Calculated properties

With DFT-LDA, we obtain for GaN$_3$Sc$_2$ (P$\bar{3}$m1) a formation energy from the elements of -1.70 eV atom⁻¹.
With r2SCAN+rVV10, we obtain for MnSi$_2$W (Amm2) (remark: doubtful: it includes the strain energy of another functional's geometry) a formation energy from the elements of 0.03 eV atom⁻¹.
With DFT (PBEsol), we obtain for As$_2$Au$_2$Sr (P4/nmm) a formation energy from the elements of -0.53 eV atom⁻¹.
Calculations on Pb2NbSnO6 (Pmm2) with DFT (PBE) yield a formation energy from the elements of -1.68 eV atom⁻¹.
With LAK, we obtain for Co$_2$NiRu (P$\bar{6}$m2) (remark: not the ground state; doubtful: it includes the strain energy of another functional's geometry) a formation energy from the elements of 0.15 eV atom⁻¹.
With r2SCAN meta-GGA, we obtain for LuNO$_2$Zr (Pmma) a formation energy from the elements of -2.62 eV atom⁻¹.
With DFT (PBEsol), we obtain for HfTi4N5 (R-3m) a formation energy from the elements of -1.89 eV atom⁻¹.
Calculations on AlO$_6$Y$_3$ (R3) with r2SCAN meta-GGA yield a formation energy from the elements of -3.62 eV atom⁻¹.
With vdW-DF-cx, we obtain for F$_6$HgMnRb$_2$ (Fm$\bar{3}$m) (remark: doubtful: it includes the strain energy of another functional's geometry) a formation energy from the elements of -2.47 eV atom⁻¹.
With rev-vdW-DF2, we obtain for SnZr2WS8 (P3m1) a formation energy from the elements of -1.09 eV atom⁻¹.
With r2SCAN meta-GGA, we obtain for CaLiNiP2 (I-4m2) (remark: doubtful: it includes the strain energy of another functional's geometry) a formation energy from the elements of -0.93 eV atom⁻¹.
Calculations on B$_{12}$SiSr (P4/mmm) with DFT (PBEsol) yield a formation energy from the elements of 0.02 eV atom⁻¹.